DFT results

* (001)-stacked superlattice of MgO and ZnO, both in the sodium chloride structure, repeating sequence of 2 then 2 cation planes, unstressed cell: LDA (remark: not checked against measurements) E − [0.5 E(rs-MgO) + 0.5 E(wz-ZnO)] 103.0 meV per formula unit